Within RPBE on r2SCAN geometries, an extra In atom in amorphous Mo2C (relaxed from the largest voids, mean over sites) (remark: not checked against measurements; a learned potential made the glass) is found to have a solution energy (against bulk In) of 2.32 eV. Sb$_{\mathrm{i}}$ in Ti$_2$N [No. 136] was studied in optB86b-vdW on r2SCAN geometries (remark: not checked against measurements), where its solution energy (against bulk Sb) equals 5.48 eV. Fe$_{\mathrm{Si}}$ in RhSi [No. 62] was studied in r²SCAN (remark: not checked against measurements), where its solution energy (against bulk Fe and bulk Si) equals 2.57 eV. interstitial Ag in a bond-switching model of normal-density amorphous SiO$_2$ (for q = 0, averaged over cells with only the lowest-energy site of each counted) was studied in PBEsol on r2SCAN geometries (remark: not checked against measurements; the glass is a bond-switching model), where its solution energy (against bulk Ag) equals 2.95 eV and its solution energy (against a free Ag atom) equals -0.13 eV.